Ba2CuSi (R3m), (0001) face by r2SCAN meta-GGA => surface energy 0.27 J/m²
Cd2I3 (P-3m1), (0001) surface by r²SCAN+rVV10 => surface energy 0.10 J/m²
RaNiPdSi2 (Pbcm), (001) face, different surface termination, without spin polarization by r²SCAN+rVV10 => surface energy 1.07 J/m²
phi-AgIn2 (I4/mcm), (110) face by DFT (PBE) => surface energy 0.45 J/m²
WSe3Cl (P-1), (111) surface by r²SCAN+rVV10 => surface energy 0.35 J/m²
CsBe2BS4 (Ima2), (100) face, alternative termination by r²SCAN+rVV10 (remark: may be polar) => surface energy 0.82 J/m²
CaPdH (Cmcm), (111) surface by r2SCAN meta-GGA => surface energy 0.65 J/m²
CsLaPt4 (R-3m), (0001) face, alternative termination by r²SCAN+rVV10 => surface energy 0.51 J/m²
Y2Hf4W9Re3 (P-3m1), (0001) face by DFT (PBE) => surface energy 2.24 J/m²
BaPdAl (I4_1md), (112) face by r2SCAN meta-GGA => surface energy 0.56 J/m²
cubic perovskite ScRh3B, (111) face by r²SCAN+rVV10 => surface energy 2.61 J/m²
CaLa3 (Pm-3m), (211) face by DFT (PBE) => surface energy 0.76 J/m²
Th5Sn3 (I4/mcm), (101) surface by DFT (PBE) => surface energy 0.97 J/m²
YZr2Mo6 (P-3m1), (0001) surface, another cut by DFT (PBE) => surface energy 1.91 J/m²
CaIn (Pm-3m), (211) face by r2SCAN meta-GGA => surface energy 0.74 J/m²
TaW (P4/nmm), (110) face by DFT (PBE) => surface energy 2.86 J/m²
Po (Pm-3m), (100) surface by r²SCAN+rVV10 => surface energy 0.34 J/m²
CsW2As2 (I4/mmm), (001) surface, another cut by r2SCAN meta-GGA => surface energy 0.86 J/m²
NiS2 (C2/c), (211) face, spin-restricted by r²SCAN+rVV10 => surface energy 0.77 J/m²
MgAl3C3 (P6_3/mmc), (0001) face by r2SCAN meta-GGA => surface energy 1.37 J/m²
Ta9O21(AsO4) (I-4), (101) surface, another cut by r2SCAN meta-GGA => surface energy 1.13 J/m²
LuPt2Si2 (I4/mmm), (103) face by r²SCAN+rVV10 => surface energy 1.45 J/m²
KCaAl6Si2 (P4/mmm), (001) face by DFT (PBE) => surface energy 0.21 J/m²
Ba2Ir (I4/mcm), (110) face by DFT (PBE) (remark: perhaps lowered by a distortion) => surface energy 0.21 J/m²
KYS2 (R-3m), (0001) face by r2SCAN meta-GGA => surface energy 0.58 J/m²
Cs2Nb2O5S (P-1), (100) surface by r²SCAN+rVV10 => surface energy 0.36 J/m²
BaPt2As2 (P4/nmm), (111) surface by r2SCAN meta-GGA => surface energy 0.60 J/m²
AcPdAlSi2 (I4mm), (100) face by r2SCAN meta-GGA => surface energy 0.99 J/m²
Hf2Ir5Au (P4/mmm), (112) face by r2SCAN meta-GGA => surface energy 2.47 J/m²
B2 IrAl (Pm-3m), (210) surface by DFT (PBE) => surface energy 2.14 J/m²
CaCu5-type LaCu5 (P6/mmm), (11-21) surface by r2SCAN meta-GGA => surface energy 1.26 J/m²
MgAu4 (I4/m), (121) face by r2SCAN meta-GGA => surface energy 0.92 J/m²